## CHOH on Mo(321) in the presence of preadsorbed Cp (2.4 × 10¹⁴ cm⁻²), surface cell area 1.67 nm²
r2SCAN+rVV10//rev-vdW-DF2 results
remark: the same calculation in rev-vdW-DF2 missed its lab check on clean surfaces; the layer has a lower arrangement that the search missed; the clean surface's cell may differ in width
weakening of adsorption relative to the clean surface (positive if weaker): -0.07 eV

## a Si vacancy near the interface of Si4O5N2 on Si(001), 3.4 Å into the Si from interface 1
HSE results
remark: one site in one model; a nearby site is lower; a lower state of another sort isn't counted; a broken-symmetry spin state; this method missed its lab check
+1/0 CTL with respect to the VBM of Si: 0.08 eV
0/-1 CTL with respect to the VBM of Si: 0.73 eV

## amorphous In-Ga-Zn-O (In:Ga:Zn = 2:3:1), H atom (neighbours Zn at 1.74 Å (which has 4 O), Zn at 1.96 Å (5 O), In at 2.44 Å (5 O); nearest O at 2.65 and 2.75 Å) at interstitial H (charge -1; as H on metal; nearest metals Zn at 1.7 Å, Zn at 2.0 Å, In at 2.4 Å, In at 2.8 Å and Ga at 3.6 Å)
r²SCAN results
remark: such values missed their lab check, which had only other elements; a learned potential made the glass; usually not the lowest form at this charge; includes a lasting rearrangement of the glass
²H QCC (C_Q): 0.036 MHz
asymmetry parameter η of the electric field gradient tensor: 0.46

## decomposition of adsorbed Rh(cyclo[C(CHCH3)CHCHCHCH])(1,5-cyclooctadiene) to adsorbed Rh(1,5-cyclooctadiene) and adsorbed cyclo[C(CHCH3)CHCHCHCH] on the (211) surface of rhodium, cod: 1,5-cyclooctadiene
RPBE//rev-vdW-DF2 results
remark: this method puts whole depositions too far uphill; a bond is so stretched that an adsorbate may be little more than its pieces; an adsorbate's ring lies on the surface, and has nearly left its metal
reaction energy for separately adsorbed reactants and products: -1.24 eV

## F adsorbed on Si-terminated NiSi2(111), F adlayer at 5.9 at./nm² (3 at./cell), energetically preferred site of the most weakly held atom, rest of the layer still on the surface
rev-vdW-DF2 results
height h of F above the top atoms of the bare surface: 1.76 angstrom
F–Si NN distance: 1.62 angstrom
distance d_F–F to the nearest neighbouring F of the overlayer: 3.82 angstrom
partial charge on F from Bader analysis: -0.82 e

## gas-phase oxidative addition IrCp + CH3OH → IrH(CH3O)Cp
PBE0-D3(BJ)//ωB97X-D3(BJ) results
remark: the same calculation in ωB97M-V missed its lab check on activation energies; strong spin-orbit coupling is left out
enthalpy of activation at 298 K (singlet pathway, from separated reactants): -70.2 kJ mol⁻¹

## amorphous In-Ga-Zn oxide (In:Ga:Zn = 3:1:2), O atom (bonded to 3 In and 1 Zn; 3.64 Å from the defect) at an O vacancy (charge +2; the missing O was bonded to 1 In, 1 Ga and 1 Zn; nearest metals Zn at 1.8 Å, Ga at 2.0 Å, In at 2.6 Å, In at 3.3 Å and In at 3.4 Å)
r²SCAN results
remark: not checked against measurements; a learned potential made the glass; the structure isn't a minimum in HSE06; without the cell's charged background, about 0.2 eV higher per unit of positive charge; with the core hole its sign may differ
initial-state contribution to the O 1s binding energy shift from the average over O atoms in the defect-free film: 0.20 eV
initial-state O 1s core-level shift (CLS) from the same atom's binding energy in the pristine structure: 0.23 eV

## otherwise hydrogen-terminated Si(110) surface, band of the Si-H stretch of SiH bonded to three Si (one mode per cell) beside the reacting site before the step SnH4(g) → SnH3* + H* (at two bonded surface atoms (bare Si and bare Si)), cell area 1.3 nm²
rev-vdW-DF2 results
remark: not checked against measurements
out-of-plane IR intensity per cell: 9.8 km/mol

## InGaZnO4 (R3m) with [Ge_Zn] = 4.9×10²⁰ cm⁻³ (4% of all Zn sites), crystalline, Ga and Zn in distinct layers, ordered neutral dopants, lattice constants fixed at pristine r2SCAN values, SOC neglected
LAK on r2SCAN geometries results
remark: not checked against measurements
Fermi energy measured from the bottom of the conduction band for rigid filling of the undoped host bands with as many electrons: 1.107 eV
DOS at the Fermi level in the rigid-band approximation (undoped host, same electron density): 1.7e+21 per eV per cm³

## atomic I adsorbed on Si-terminated C54-TiSi2(111) precovered with 3.7 N(CH3)2 per nm², surface cell area 1.36 nm²
r2SCAN+rVV10//rev-vdW-DF2 results
remark: the same calculation in rev-vdW-DF2 missed its lab check on clean surfaces
adsorption energy E_ads (negative = bound): -2.33 eV
weakening of adsorption relative to the clean surface (positive if weaker): 0.13 eV

## 2H-aluminum nitride, O–Hf complex (O_N–Hf_Al), charge +1, spin 1/2, about C1 symmetry, nucleus: Hf with 3 N at 1.99 to 2.10 Å and 1 O at 2.13 Å, part of the defect and with the most spin
HSE results
remark: hardly checked against measurements for such a metal; the orbital term is left out, and may be large; the isotropic part lacks core polarization
¹⁷⁷Hf HFC principal value A_ii (lowest in magnitude): 154 MHz
intermediate-magnitude principal value of the ¹⁷⁷Hf hyperfine tensor: 164 MHz
principal component of A(¹⁷⁷Hf) with the largest absolute value: 239 MHz

## reaction Ru(CH2CHCH2)2(cod)* → Ru(CH2CHCH2)(CH2CCH2)(cod)* + H* on Ru(0001) precovered with 7.5 CO per nm², 1.59 nm² cell, cod: 1,5-cyclooctadiene
harmonic transition-state theory on r2SCAN+rVV10//rev-vdW-DF2 results
remark: the same calculation in rev-vdW-DF2 missed its lab check on clean surfaces' barriers; any barrier to entering the layer is left out; may be too fast, as any rise to the separated fragments isn't counted
decadic logarithm of the reactive sticking coefficient at 300 °C in the absence of blocking by the layer: 0.0

## amorphous Ga2O3, O atom (bonded to 3 Ga at 1.85 to 1.92 Å) (the higher in coupling of 2 such), defect-free, quenched sample 6
HSE06 on r2SCAN geometries results
remark: such values missed their lab check; a learned potential made the glass
oxygen-17 quadrupolar coupling C_Q: 6.55 MHz

## reaction Al(C2H5)(acac)* → Al(acac)* + C2H5* on Al-terminated NiAl(100), acac: acetylacetonate
RPBE//rev-vdW-DF2 results
remark: the barrier may be far too high, as the top wasn't joined to the reactant; no saddle, as the path falls straight to the products
maximum energy along the proposed reaction path, relative to the adsorbed reactant: 1.30 eV

## rutile GeO2 (P42/mnm) with Si on 6.25% of the Ge sites (2.2×10²¹ cm⁻³), periodic array of neutral dopants, at the undoped r2SCAN lattice, no spin-orbit coupling
HSE06 on r2SCAN geometries results
remark: not checked against measurements
relative conduction band velocity at E_F assuming one electron per dopant (doped over undoped, with the dopant-array band-folding correction): 0.99
unfolded conduction-band spectral weight at the Fermi level expected for one electron per dopant: 98 %
Si character of the conduction band at the Fermi level corresponding to one electron per dopant: 1.0 %
percentage contribution of the replaced atom to the undoped conduction band, at the level it would fill to if each dopant gave one electron: 3.4 %

## Si–O bond scission in aqueous SiF3-OSi(OH)3, a molecular model of SiO2, by H2O with the aid of HF, 3 additional explicit H₂O, etchant at 1 mol L⁻¹, associative reaction path
PBE0-D3(BJ)/SMD//B3LYP-D4 results
remark: this method missed its lab check; the change with temperature is unreliable; another of the molecules may react from a side branch more easily
decadic logarithm of the Eyring–Polanyi rate per bond in s⁻¹ at 80 °C with etchant at 1 mol dm⁻³: 5.3

## IrSi in Pnma, free-standing 0.81 nm diameter [100] nanowire, 20 atoms per repeat, as Ir10Si10
r²SCAN results
fraction of bulk bonds broken in the ideal cut (bond cutoff 2.89 Å): 26 %
proportion of under-coordinated atoms in the unrelaxed, as-cut geometry: 75 %

## amorphous oxide of In and Ga in the atomic ratio 1:2, O atom (neighbours Ga at 1.88 Å (which has 5 O), Ga at 2.01 Å (6 O), In at 2.17 Å (6 O), In at 2.34 Å (6 O); 2.69 Å from the defect) at an O vacancy (charge +2; the missing O was bonded to 1 In and 2 Ga; nearest metals Ga at 2.1 Å, In at 2.1 Å, Ga at 2.2 Å, Ga at 2.6 Å and Ga at 3.4 Å), 1 eV broadening applied, energy calibrant: measured ZnO peak
LAK with a full core hole on r2SCAN geometries results
remark: such values missed their lab check; a learned potential made the glass
O K-edge absorption onset at a cross section of 0.25 Mb: 532.21 eV
E_centroid (O K-edge XAS, 528–548 eV): 538.74 eV
X-ray absorption peak energy E_p (O K edge, 1st of 3 peaks): 534.8 eV
absorption peak position E_peak at the O K edge (peak 2 of 3): 538.9 eV
O K-edge XANES peak position (peak 3 of 3): 541.7 eV

## B4 zinc oxide, Ir on the Zn site, charge 0, spin 3/2, about C3v symmetry, nucleus: O with 4 Zn at 1.96 to 1.98 Å, 4.94 Å from the atom with the most spin, mean of 3 alike
PBEsol on HSE06 geometries results
isotropic ¹⁷O hyperfine constant A_iso: -2.00 MHz
¹⁷O dipolar hyperfine coupling T (A∥ = a_iso + 2T): -0.20 MHz
¹⁷O quadrupole coupling constant: 0.28 MHz
atomic spin population (Voronoi partitioning): 0.004 electrons

## Zr_W in WSi2(112) (tetragonal, Si-terminated, site depth 5.1 Å)
r2SCAN+rVV10 on rescaled rev-vdW-DF2 geometries results
remark: the same calculation in rev-vdW-DF2 missed its lab check on pure metals
substitution energy E_sub (Zr on the W site, elemental solid reference states): 0.59 eV

## GeSe glass, reaction Ge-Ge + NH3 → Ge-NH2 + H-Ge of one molecule with one Ge-Ge bond, representative site, bond length 2.47 Å, first shell of attacked Ge: 2 Se + 2 Ge, first shell of leaving Ge: 2 Se + 2 Ge at 91°, 102°, 151° to the bond
r2SCAN+rVV10 results
remark: this method missed its lab check on reaction energies; a learned potential made the glass
free energy change of the reaction at 25 °C with every gaseous species at 1 bar: 2.14 eV
free energy change of the reaction at 400 °C with every gaseous species at 1 bar: 2.71 eV
free energy change of the reaction at 900 °C with every gaseous species at 1 bar: 3.40 eV

## thermal ALD recipe for Cu on Cu(111) (Cu(acac)2 dose, purge, H2O dose, purge), doses: 10 Pa for 2 s then 100 Pa for 10 s, with 5 s purges, acac: acetylacetonate
a mean-field microkinetic model on optB88-vdW//rev-vdW-DF2 (worse than guessing on published processes) results
remark: this model missed its lab check; the precursor already loosens a ligand as it lands; the model has no sink for the precursor's carbon, so any that stays limits growth; saturation is unsure, as dense layers rebuild the surface; no growth of Cu, with solid C favoured; that may be false, as this functional puts deposition too far uphill
net Cu gain per ALD cycle at a substrate temperature of 200 °C: 0.00 atoms/nm²
net Cu gain per ALD cycle at a substrate temperature of 300 °C: 0.018 atoms/nm²

## the reaction TiCpCl3* → TiCl3* + (Cp)* on Al-terminated Al3Ti(110) precovered with 7.1 CH3 per nm², 1.4 nm² cell
RPBE//rev-vdW-DF2 results
remark: an adsorbed state may be short-lived; the layer has a lower arrangement that the search missed; the program warned about an electronic state; the layer rearranges into a lower form than its reference; the search may have missed a lower arrangement of the layer; the layer is metastable; only an estimate, as no saddle converged; the reactant is unbound in this method, so this means little
E_TS − E_IS, with the adsorbed reactant as initial state: 5.16 eV

## pristine TiN (100) facet, C atom (in C6H18N3Zr; bonded to 3 H and N; one of 6 alike) of the adsorbed product of the step Zr(NMe2)4 → Zr(NMe2)3* + NMe2*, at a coverage of 0.86/nm²
RPBE ΔSCF on r2SCAN+rVV10 geometries results
remark: its lab check passed, but had no case like this; the program warned about the relaxation's electronic state; the product may have lower forms; the hole is probably overscreened in this small cell
binding energy of the C 1s photoemission line (zero at the Fermi level, calibrated using one measured line): 286.48 eV